Computed values

With r2SCAN+rVV10, we obtain for Fm-3m TiN(100) on I4/m Ti4O5(001) a work of separation per unit area of 3.00 J/m2, a shortest interfacial contact distance of 2.04 angstrom and an interfacial contact potential of 0.749 eV.
With r2SCAN+rVV10, we obtain for I41md NbAs(103) on R-3c LaAlO3(11-20) a shortest interfacial contact distance of 2.04 angstrom and an interface dipole of 0.942 eV.
Calculations on the SnP2S6 homobilayer with r2SCAN+rVV10 yield a kn of 49.6 GPa/nm, an interlayer shear stiffness of 12.5 GPa/nm and a vertical distance between the layers' facing surface atoms of 3.21 angstrom.
With HSE06+SOC, we obtain for In0.1875Ga0.8125As0.3125P0.6875/Al0.125Ga0.875P on Al0.125Ga0.875P(001) a conduction-band edge of Al0.125Ga0.875P above that of In0.1875Ga0.8125As0.3125P0.6875 of -0.0106 eV, a valence-band edge of In0.1875Ga0.8125As0.3125P0.6875 above that of Al0.125Ga0.875P of 0.431 eV, a calculated band gap Eg of In0.1875Ga0.8125As0.3125P0.6875 of 1.82 eV and a calculated band gap Eg of Al0.125Ga0.875P of 2.24 eV.
Calculations on tetragonal BaSrTi2O6(110) [perovskite (100)] grown on cubic MgAl2O4(100), coincidence cell 2 with r2SCAN+rVV10 with HSE06 band edges yield a valence-band edge of BaSrTi2O6 above that of MgAl2O4 of 1.76 eV and a conduction-band edge of BaSrTi2O6 above that of MgAl2O4 of -2.20 eV.
With r2SCAN+rVV10 with HSE06 band edges, we obtain for trigonal CaZn2P2(0001) grown on monoclinic TiS3(001) a valence-band edge of CaZn2P2 above that of TiS3 of 0.677 eV and a conduction-band edge of CaZn2P2 above that of TiS3 of 1.09 eV.
Calculations on cubic InSb(110) grown on monoclinic MgWO4(010) with r2SCAN+rVV10 with HSE06 band edges yield a valence-band edge of InSb above that of MgWO4 of 3.18 eV and a conduction-band edge of InSb above that of MgWO4 of -1.54 eV.
Calculations on delafossite CuCrO2(1-102) grown on TiO2(100) (P42/mnm) with r2SCAN+rVV10 with HSE06 band edges yield a valence-band edge of CuCrO2 above that of TiO2 of 1.55 eV and a conduction-band edge of CuCrO2 above that of TiO2 of 1.44 eV.
With r2SCAN, we obtain for ordered Mg0.5Hg0.5Se (space group Pmn21) a shear modulus G of 15 GPa and a Young's modulus of elasticity of 42 GPa.
With r2SCAN+rVV10 with HSE06 band edges, we obtain for tetragonal CsN3(112) grown on TiO2(100) (P42/mnm) a valence-band edge of CsN3 above that of TiO2 of 0.540 eV and a conduction-band edge of CsN3 above that of TiO2 of 2.57 eV.
Calculations on rock-salt LiH(100) grown on hexagonal WSe2(0001) with r2SCAN+rVV10 with HSE06 band edges yield a valence-band edge of LiH above that of WSe2 of -0.213 eV and a conduction-band edge of LiH above that of WSe2 of 2.34 eV.
With r2SCAN+rVV10, we obtain for cubic Mo3Ge(111) on a β-Zr2N2S(0001) substrate a shortest interfacial contact distance of 2.01 angstrom and an interface dipole of -0.272 eV.
Calculations on tetragonal Nb21S8(100) on top of rhombohedral Al4C3(0001) with r2SCAN+rVV10 with HSE06 band edges (remark: this method failed a lab check: a barrier's change between two metals on one substrate) yield a Schottky barrier to the conduction band of 0.719 eV and a Schottky barrier to the valence band of 1.42 eV.
With r2SCAN, we obtain for stannite-type Cu2CdGeTe4 a Wad on α-Al2O3(0001) (r2SCAN) of 0.48 J/m2, an interface energy γ_int on (0001) sapphire from r²SCAN of 1.72 J/m2 and a wetting ratio on sapphire(0001) (r2SCAN) of 0.76.
Calculations on distorted antiperovskite Ca3AsN with r2SCAN yield a calculated band gap of 1.26 eV.
With r2SCAN+rVV10 with HSE06 band edges, we obtain for Fm-3m NaCl(100) on F-43m ZnTe(100) a valence-band edge of NaCl above that of ZnTe of -3.78 eV and a conduction-band edge of NaCl above that of ZnTe of 0.867 eV.
Calculations on hexagonal K3Bi(10-10) grown on vacancy-ordered double perovskite Cs2ZrCl6(111) with r2SCAN+rVV10 with HSE06 band edges yield a valence-band edge of K3Bi above that of Cs2ZrCl6 of 4.43 eV and a conduction-band edge of K3Bi above that of Cs2ZrCl6 of -0.324 eV.
With r2SCAN+rVV10 with HSE06 band edges, we obtain for Pnma GeS(100) on Ibam SiSe2(100) a valence-band edge of GeS above that of SiSe2 of 1.14 eV and a conduction-band edge of GeS above that of SiSe2 of 0.172 eV.
Calculations on the interface of β-Ga0.75Al1.25O3 with β-AlGaO3 on β-Ga0.75Al1.25O3(010) with a dielectric-dependent hybrid+SOC yield a conduction-band edge of β-AlGaO3 above that of β-Ga0.75Al1.25O3 of -0.213 eV, a calculated band gap Eg of β-Ga0.75Al1.25O3 of 6.74 eV and a calculated band gap Eg of β-AlGaO3 of 6.45 eV.
Calculations on F-43m ZnSe(111)A on R-3m RbHoO2(10-14), fit 2 with r2SCAN+rVV10 yield a work of separation per unit area of 0.841 J/m2, a shortest interfacial contact distance of 1.99 angstrom and an interface dipole of 2.72 eV.
With r2SCAN+rVV10 with HSE06 band edges, we obtain for hexagonal ZnO(10-10) grown on trigonal CaO2H2(0001) a valence-band edge of ZnO above that of CaO2H2 of 1.56 eV and a conduction-band edge of ZnO above that of CaO2H2 of -2.07 eV.
Calculations on C15 YPt2(100) on a tetragonal AgIn5Se8(001) substrate with r2SCAN+rVV10 (remark: this method failed a lab check: work of separation) yield a work of separation per unit area of 1.88 J/m2.
With r2SCAN+rVV10, we obtain for rhombohedral NaYS2(10-14) on a cubic Na2S(111) substrate, coincidence cell 2 a work of separation per unit area of 0.491 J/m2, a shortest interfacial contact distance of 2.68 angstrom and an interface dipole of 1.23 eV.
Calculations on fcc Al(110) on an orthorhombic HfGeTe4(010) substrate with r2SCAN+rVV10 yield a shortest interfacial contact distance of 2.57 angstrom and an interface dipole of -0.532 eV.